[DFT-r2SCAN] AlRu₂Ca₂ [#71]: width of hyperbolic range = 0.24 eV, mean interband ε2 from 800 to 2500 nm = 18
[DFT-r2SCAN] AlCu₄Sr₂Si₃ [#115]: width of hyperbolic range = 0.00 eV, mean interband ε2 from 800 to 2500 nm = 23
[DFT-r2SCAN] RhNi₄Y₂Si₃ [#115]: width of hyperbolic range = 0.00 eV, mean interband ε2 from 800 to 2500 nm = 33
[DFT-r2SCAN] Cu₄Sr₅ [#193]: width of hyperbolic range = 0.00 eV, mean interband ε2 from 800 to 2500 nm = 36
[DFT-r2SCAN] Ni₅BaSi₃ [#63]: width of hyperbolic range = 0.00 eV, mean interband ε2 from 800 to 2500 nm = 38
[DFT-r2SCAN] Al₃Au₂AgY₂Ca [#38]: width of hyperbolic range = 0.00 eV, mean interband ε2 from 800 to 2500 nm = 30
[DFT-r2SCAN] In₅Ag₃ [#193]: width of hyperbolic range = 0.00 eV, mean interband ε2 from 800 to 2500 nm = 82
[DFT-r2SCAN] Ga₆Ag [#123]: width of hyperbolic range = 0.00 eV, mean interband ε2 from 800 to 2500 nm = 61
[DFT-r2SCAN] SnGa₃Rh₄La₂ [#115]: width of hyperbolic range = 0.00 eV, mean interband ε2 from 800 to 2500 nm = 41
[DFT-r2SCAN] Ga₂In₂Ba [#139]: width of hyperbolic range = 0.00 eV, mean interband ε2 from 800 to 2500 nm = 30
[DFT-r2SCAN] Ni₇Sb₃ [#12]: width of hyperbolic range = 0.00 eV, mean interband ε2 from 800 to 2500 nm = 49
[r2SCAN+rVV10] PtBi2 [P31m]: width of hyperbolic range = 0.00 eV, mean interband ε2 from 800 to 2500 nm = 46
[DFT-r2SCAN] Zn₂Au [#63]: width of hyperbolic range = 0.00 eV, mean interband ε2 from 800 to 2500 nm = 31
[DFT-r2SCAN] Ni₅SrSi₃ [#63]: width of hyperbolic range = 0.00 eV, mean interband ε2 from 800 to 2500 nm = 38
[DFT-r2SCAN] CaMgPd [Pnma]: width of hyperbolic range = 0.00 eV, mean interband ε2 from 800 to 2500 nm = 38
[r2SCAN+rVV10] Ag₂TlTeBr₈ [#10]: width of hyperbolic range = 0.36 eV, mean interband ε2 from 800 to 2500 nm = 1.9